Calculated properties

boron–antimony neutral-atom pair in isolation, lowest electronic state found
functional: scalar-relativistic r2SCAN
HOMO energy at 0.9 Å: -7.98 eV
HOMO energy at 1 Å: -7.85 eV
HOMO energy at 1.1 Å: -7.75 eV
HOMO energy at 1.2 Å: -7.48 eV
HOMO energy at 1.3 Å: -7.17 eV
HOMO energy at 1.4 Å: -6.87 eV

a-SiO$_2$ (4.1 OH/nm²), C atom (in C2H8NSi; bonded to 3 H and N; one of 2 alike) of the adsorbed product of the step O-SiH(NMe2)2* → O-SiH2(NMe2)* + MeN=CH2 (earlier: SiH(NMe2)3 binds at O-H and loses NMe2 as HNMe2), coverage 0.69 per nm²
functional: PBEsol ΔSCF on r2SCAN+rVV10 geometries
remark: not checked against measurements; one small patch, and a learned potential made the glass; the surface is metastable, as it has a lower form; the product may have lower forms
C 1s binding energy shift with respect to C bound to 3 H and one N in gaseous tris(dimethylamino)silane: 0.24 eV

Al(CH$_3$CH(CH$_2$)CH$_3$)I2 adsorbed on Al/Sc-terminated Al$_3$Sc(111)
functional: detailed balance with unit sticking on rev-vdW-DF2
remark: this method missed its lab check on binding energies; some starts fell apart, so it may be short-lived
log10 of the desorption rate constant in s⁻¹ at 200 °C: -7.4
log10 of the desorption rate constant in s⁻¹ at 300 °C: -3.0
log10 of the desorption rate constant in s⁻¹ at 400 °C: 0.1

β-Si$_3$N$_4$(0001) with 6.0 NH$_2$/nm² and 6.0 NH/nm², band of the Si-N stretch of NH2 bonded to Si (mixed with the motion of the slab's own bonds; one mode per cell) at the reacting site after the step N-H* + SiMe2(NMe2)2 → N-SiMe(NMe2)2* + CH4, 1.5 nm² cell
functional: r2SCAN+rVV10
remark: not checked against measurements; the product may have lower forms
IR band intensity per simulation cell (electric field along the surface normal): 12 km/mol

dissociation of SiI$_2$N(C(CH$_3$)(NCH$_3$))(CH$_3$)* into SiIN(C(CH$_3$)(NCH$_3$))(CH$_3$)* and I* on Co/Si-terminated CoSi(100)
functional: harmonic transition-state theory on rev-vdW-DF2
remark: this method missed its lab check on barriers; an adsorbate has partly split; close to its periodic image, so may depend on the cell's size; the saddle has no imaginary mode on a rigid slab
common logarithm of the rate constant of the back reaction in s⁻¹ per site, at 300 °C and unit coverages: 9.3

the gas-phase dissociative ionization e⁻ + ScCp → Sc + Cp⁺ + 2 e⁻
functional: CCSD(T)//ωB97X-D3(BJ)
remark: not checked against measurements
thermochemical reaction threshold ΔE(0 K): 12.00 eV

indium antimonide in F$\bar{4}$3m, cubic, Be_In at the (111) intrinsic stacking fault, charge -1
functional: r2SCAN (VASP)
Bader charge of Be at the site nearest the fault plane: 1.4 e
d$_{min}$(Be–Sb) at the site closest to the fault plane: 2.528 Å
off-site shift Δr(Be) at the site closest to the fault: 0.01 Å
Bader charge on Be in the bulk-like region far from the fault: 1.4 e
shortest Be–Sb bond length far from the fault: 2.526 Å
off-center displacement of Be far from the fault: 0.01 Å

ordered Sc$_{0.125}$Al$_{0.875}$N in Cm, monoclinic, C interstitial defect, an ordered alloy
functional: r2SCAN
remark: the spin is unsure; a lower state may be missing
number of unpaired electrons in the +4 charge state: 0.0
number of unpaired electrons in the +3 charge state: 1
number of unpaired electrons in the +2 charge state: 0.0
number of unpaired electrons in the +1 charge state: 1
number of unpaired electrons in the 0 charge state: 2
number of unpaired electrons in the -1 charge state: 1

Pca2₁ ZrO$_2$ with 6.25% Ti on the cation sites, (001) film at -2% biaxial strain, one quasi-random Zr30Ti2O64 cell, single domain, axis 1 the long one and 3 along the polarization as counted from fluorite
functional: r2SCAN+rVV10
clamped-ion piezoelectric coefficient e33: 0.70 C m⁻²
internal-strain term of e33: -1.73 C m⁻²
unrelaxed-ion elastic constant C33: 436 GPa

(001) TiO$_2$/ZrO$_2$ SL (anatase), 3 and 1 cation planes in turn, stress-free, space group C2, the ideal anatase cell's axes a ≤ b, single domain at 0 K and fixed strain
functional: r2SCAN+rVV10 with PBEsol's Born charges and ε∞
remark: this method missed its lab check; the cell is polar, so this may be a frozen ferroelectric's response; its symmetry isn't settled
average static permittivity ⟨ε$_s$⟩: 46.7
out-of-plane static dielectric constant: 23.8
ε$_s$ along a: 58.0
static dielectric constant along b: 58.0
static dielectric constant along c: 23.9

Pbcn ZrO$_2$ (100) slab in vacuum (6 cation layers), indexed on a 5.0 × 5.6 × 5.2 Å cell, with 1 H2O taken up on each face per 29 Å² cell
functional: r2SCAN on r2SCAN+rVV10 geometries
remark: not checked against measurements; the Pbcn crystal isn't quite a minimum
energy above the monoclinic bulk (space group P21/c), with H$_2$O referenced to the free molecule at 0 K: 381.1 meV per cation

Ir(111) surface with a 1/4 ML (2×2) oxygen overlayer in fcc hollow sites, Ta atom (bonded to 5 N) of intact adsorbed Ta(NMe2)5, coverage 0.98 per nm²
functional: PBEsol ΔSCF on r2SCAN+rVV10 geometries
remark: not checked against measurements; at best metastable, as a reacted form is lower; less sure for a transition metal in a compound
core-level Ta 4f7/2 binding-energy shift (relative to Ta bonded to 5 N in gaseous Ta(NMe2)5, after adding the adsorbate-free surface's work function): 0.81 eV

an isolated pair of neutral Ar and Pt atoms, lowest electronic state found, head-on collision, by centre-of-mass energy
functional: scalar-relativistic Hartree-Fock
remark: not checked against measurements; lacks spin-orbit coupling, which matters here
minimum interatomic separation R$_{min}$ in a collision at 1 eV: 2.340 Å
minimum interatomic separation R$_{min}$ in a collision at 3 eV: 1.954 Å
minimum interatomic separation R$_{min}$ in a collision at 10 eV: 1.632 Å
minimum interatomic separation R$_{min}$ in a collision at 30 eV: 1.371 Å
minimum interatomic separation R$_{min}$ in a collision at 100 eV: 1.085 Å

nickel monoaluminide in Pm$\bar{3}$m, cubic, free-standing (110) nanofilm (thickness 1.82 nm), 9 atomic layers, with 8.6 F atoms/nm² adsorbed in an ordered layer on the top face
functional: PBEsol on rescaled r2SCAN geometries
remark: this method missed its lab check on elements' work functions
average work function of the top and bottom surfaces: 5.02 eV

amorphous In-Ga-Zn oxide (In:Ga:Zn = 4:2:3), Zn atom (bonded to 4 O; to 3 O without the defect; 3.88 Å from the defect) at an O vacancy holding one H (charge -1; as H on metal; the missing O was bonded to 2 In and 2 Zn; nearest metals Zn at 1.8 Å, Zn at 1.9 Å, In at 2.1 Å, In at 2.5 Å and Zn at 3.6 Å)
functional: r2SCAN
remark: such values missed their lab check; a learned potential made the glass; it may ionize in a larger cell; metals trap two of the electrons, and in HSE06 such forms are almost never as stable as charge +1
nuclear quadrupole coupling constant C_Q of ⁶⁷Zn: 20.7 MHz
quadrupolar asymmetry parameter η$_Q$: 0.35

amorphous InGaZnO_x (In/Ga/Zn molar ratio 1/1/2), O vacancy (charge +1; the missing O was bonded to 1 In, 1 Ga and 2 Zn; nearest metals Ga at 1.7 Å, Zn at 2.2 Å, In at 2.4 Å, Zn at 2.9 Å and Ga at 3.2 Å)
functional: HSE06 on r2SCAN geometries
remark: not checked against measurements; a learned potential made the glass; this form is never the stable one in HSE06
standard deviation σ of the entire In, Ga and H hyperfine pattern in ESR: 64.2 mT
standard deviation of the complete electron paramagnetic resonance line shape from hyperfine coupling to all indium, gallium and hydrogen nuclei but the single largest contributor: 9.2 mT
participation ratio P of the spin distribution (~160-atom cell, whole cell = 1): 0.038